crystal & symmetry & case & theory & remark & result \\
\hline
IGZO & R3m, no. 160 & yttrium-on-zinc substitution (YZn) & DD-RSH-CAM & - & nearest-neighbor Y-O distance (charge state +1) 2.12 angstrom; distance of the Y atom from the lattice site, charge +1 0.01 angstrom \\
cubic strontium titanium oxide & Pm$\bar{3}$m, no. 221 & yttrium-on-titanium substitution (YTi) & DD-RSH-CAM & - & nearest-neighbor Y-O distance (charge state +1) 2.07 angstrom; distance of the Y atom from the lattice site, charge +1 0.12 angstrom; nearest-neighbor Y-O distance (charge state 0) 2.14 angstrom; distance of the Y atom from the lattice site, charge 0 0.07 angstrom; nearest-neighbor Y-O distance (charge state -1) 2.13 angstrom; distance of the Y atom from the lattice site, charge -1 0.01 angstrom \\
hexagonal germanium oxide & - & yttrium-on-germanium substitution (YGe) & DD-RSH-CAM & - & nearest-neighbor Y-O distance (charge state +3) 1.99 angstrom; distance of the Y atom from the lattice site, charge +3 1.97 angstrom; nearest-neighbor Y-O distance (charge state 0) 2.04 angstrom; distance of the Y atom from the lattice site, charge 0 0.79 angstrom; nearest-neighbor Y-O distance (charge state -1) 2.08 angstrom; distance of the Y atom from the lattice site, charge -1 0.23 angstrom \\
ZrSiO4 & I41/amd & Y on Zr's site & DFT-HSE06 & - & nearest-neighbor Y-O distance (charge state +1) 2.14 angstrom; distance of the Y atom from the lattice site, charge +1 0.21 angstrom; nearest-neighbor Y-O distance (charge state -1) 2.23 angstrom; distance of the Y atom from the lattice site, charge -1 0.00 angstrom \\
α-TeO2 & P41212 & Y on Te's site & DFT-HSE06 & this charge state isn't settled & nearest-neighbor Y-O distance (charge state +3) 2.20 angstrom; distance of the Y atom from the lattice site, charge +3 1.05 angstrom; nearest-neighbor Y-O distance (charge state +2) 2.22 angstrom; distance of the Y atom from the lattice site, charge +2 0.90 angstrom; nearest-neighbor Y-O distance (charge state -1) 2.17 angstrom; distance of the Y atom from the lattice site, charge -1 0.36 angstrom \\
monoclinic hafnium dioxide & - & yttrium-on-hafnium substitution (YHf) & DFT-r2SCAN & - & nearest-neighbor Y-O distance (charge state +1) 2.17 angstrom; distance of the Y atom from the lattice site, charge +1 0.19 angstrom; nearest-neighbor Y-O distance (charge state 0) 2.16 angstrom; distance of the Y atom from the lattice site, charge 0 0.11 angstrom \\
Dy2O3 & Ia-3 & Y on Dy's site, on the 8a site with 6 O neighbours at a mean 2.28 Å & DD-RSH-CAM & this charge state isn't settled & nearest-neighbor Y-O distance (charge state +2) 2.13 angstrom; distance of the Y atom from the lattice site, charge +2 0.33 angstrom; nearest-neighbor Y-O distance (charge state +1) 2.17 angstrom; distance of the Y atom from the lattice site, charge +1 0.12 angstrom; nearest-neighbor Y-O distance (charge state 0) 2.25 angstrom; distance of the Y atom from the lattice site, charge 0 0.00 angstrom \\